Computed values

PBEsol+D3(BJ) predicts that cesium dibromoiodide [No. 166] has a CBM effective mass of 0.71 m_0. r²SCAN predicts that In₃GaAs₂SbP [No. 5] (remark: doubtful: the gap is so narrow that the bands may be inverted) has a CBM effective mass of 0.02 m_0.